Crystal & Symmetry & Case & Method & Remark & Result \\
\hline
β-Ga2O3 & - & F substituting for O (FO), charge +1, at a 3-fold site of O, Cs symmetry, atom: the defect's F, with 3 Ga as neighbours & PBEsol at r2SCAN's lattice & - & highest local vibrational mode (LVM) frequency with only this atom allowed to move 392 cm^-1 \\
Si-I & - & C–C complex (C_i–C_Si), charge 0, D2d symmetry, atom: one of the defect's two C, with 1 C and 2 Si as neighbours & r2SCAN meta-GGA & the ground state's spin is unsure & highest local vibrational mode (LVM) frequency with only this atom allowed to move 870 cm^-1; Einstein wavenumber along the intermediate principal axis (all other atoms fixed) 678 cm^-1; Einstein wavenumber along the softest principal axis (all other atoms fixed) 350 cm^-1 \\
low quartz (SiO2) & - & F–N complex (F_i–N_O), charge -1, C1 symmetry, atom: the defect's N, with 2 Si as neighbours & r2SCAN meta-GGA & - & highest local vibrational mode (LVM) frequency with only this atom allowed to move 924 cm^-1; Einstein wavenumber along the intermediate principal axis (all other atoms fixed) 509 cm^-1; Einstein wavenumber along the softest principal axis (all other atoms fixed) 369 cm^-1 \\
4H-SiC & P63mc & O on C's site next to P on Si's site, 4H polytype, charge +1, Cs symmetry, atom: the defect's P, with 3 C as neighbours & r2SCAN meta-GGA & - & highest local vibrational mode (LVM) frequency with only this atom allowed to move 457 cm^-1; Einstein wavenumber along the intermediate principal axis (all other atoms fixed) 434 cm^-1; Einstein wavenumber along the softest principal axis (all other atoms fixed) 391 cm^-1 \\
β-Si3N4 & - & C–B complex (CSi–BSi), charge +1, Cs symmetry, atom: the defect's C, with 3 N as neighbours & r2SCAN meta-GGA & further local modes may be missing & highest local vibrational mode (LVM) frequency with only this atom allowed to move 1092 cm^-1; Einstein wavenumber along the intermediate principal axis (all other atoms fixed) 1037 cm^-1; Einstein wavenumber along the softest principal axis (all other atoms fixed) 677 cm^-1 \\
monoclinic HfO2 & P21/c & interstitial B, charge +1, C1 symmetry, atom: the defect's B, with 2 O and 3 Hf as neighbours & r2SCAN meta-GGA & - & highest local vibrational mode (LVM) frequency with only this atom allowed to move 917 cm^-1; Einstein wavenumber along the intermediate principal axis (all other atoms fixed) 846 cm^-1; Einstein wavenumber along the softest principal axis (all other atoms fixed) 485 cm^-1 \\
monoclinic ZrO2 & - & Si–N complex (SiZr–NO), charge +3, at a 3-fold site of O, C1 symmetry, atom: the defect's N, with 2 O, 1 Si and 1 Zr as neighbours & r2SCAN meta-GGA & - & highest local vibrational mode (LVM) frequency with only this atom allowed to move 839 cm^-1; Einstein wavenumber along the intermediate principal axis (all other atoms fixed) 628 cm^-1; Einstein wavenumber along the softest principal axis (all other atoms fixed) 581 cm^-1 \\
wurtzite GaN & P63mc & Ca on Ga's site next to interstitial H, charge 0, Cs symmetry, atom: the defect's H, with 1 N as neighbours & r2SCAN meta-GGA & - & highest local vibrational mode (LVM) frequency with only this atom allowed to move 3310 cm^-1; Einstein wavenumber along the intermediate principal axis (all other atoms fixed) 1065 cm^-1; Einstein wavenumber along the softest principal axis (all other atoms fixed) 1018 cm^-1 \\
HfZrO4 & #7 & H–Si complex (H_i–Si_Hf), polar orthorhombic phase, Hf and Zr in alternate (001) planes, charge +1, C1 symmetry, atom: the defect's H, with 1 O and 1 Zr as neighbours & r2SCAN meta-GGA & the structure may be metastable in r2SCAN & highest local vibrational mode (LVM) frequency with only this atom allowed to move 3418 cm^-1; Einstein wavenumber along the intermediate principal axis (all other atoms fixed) 1139 cm^-1; Einstein wavenumber along the softest principal axis (all other atoms fixed) 550 cm^-1 \\
zinc-blende SiGe & #216 & H–vacancy complex (H_i–V_Si), an ordered alloy, charge 0, Cs symmetry, atom: the defect's H, with 1 Ge as neighbours & r2SCAN meta-GGA & a nearby empty level may soften the modes too much & highest local vibrational mode (LVM) frequency with only this atom allowed to move 2036 cm^-1; Einstein wavenumber along the intermediate principal axis (all other atoms fixed) 557 cm^-1; Einstein wavenumber along the softest principal axis (all other atoms fixed) 526 cm^-1 \\
InGaZnO4 & P2/m & interstitial F next to interstitial H, Ga and Zn ordered in rows, charge 0, C1 symmetry, atom: the defect's H, with 1 O as neighbours & r2SCAN meta-GGA & - & highest local vibrational mode (LVM) frequency with only this atom allowed to move 3523 cm^-1; Einstein wavenumber along the intermediate principal axis (all other atoms fixed) 1028 cm^-1; Einstein wavenumber along the softest principal axis (all other atoms fixed) 801 cm^-1 \\
alpha-Al2O3 & - & N–Ge complex (NO–GeAl), charge 0, C1 symmetry, atom: the defect's N, with 1 Ge and 3 Al as neighbours & r2SCAN meta-GGA & - & highest local vibrational mode (LVM) frequency with only this atom allowed to move 881 cm^-1; Einstein wavenumber along the intermediate principal axis (all other atoms fixed) 744 cm^-1; Einstein wavenumber along the softest principal axis (all other atoms fixed) 551 cm^-1 \\
diamond-cubic Ge & - & O–H complex (O_i–H_i), at the measured lattice, charge +1, C2 symmetry, atom: the defect's O, with 1 H and 2 Ge as neighbours & r2SCAN meta-GGA & - & highest local vibrational mode (LVM) frequency with only this atom allowed to move 912 cm^-1; Einstein wavenumber along the intermediate principal axis (all other atoms fixed) 663 cm^-1; Einstein wavenumber along the softest principal axis (all other atoms fixed) 111 cm^-1 \\